## Ce$_2$LaRb$_3$S$_6$ [C2/m]
r2SCAN+rVV10 results
heat of formation: -2.15 eV/atom

## Y5Al3C4 [P4/mbm]
r²SCAN results
imaginary part of the interband dielectric function at 3 eV: 9.5
imaginary part of the interband dielectric function at 5 eV: 8.1

## ZnGeTeO$_6$ [P$\bar{3}$1c]
r²SCAN results
elastic constant C$_{11}$: 335 GPa
elastic constant C$_{12}$: 156 GPa
elastic constant C$_{13}$: 74.9 GPa
elastic constant C$_{33}$: 191 GPa
elastic constant C$_{44}$: 44.7 GPa
elastic constant C$_{15}$: -12.4 GPa

## SnPd$_6$Nb [P4/mmm]
r²SCAN results
σ$_{abs}$/V for a small spherical nanoparticle in water at λ = 400–700 nm: 11 μm²/μm³
σ$_{abs}$/V for a small spherical nanoparticle in water at λ = 700–1350 nm: 3.0 μm²/μm³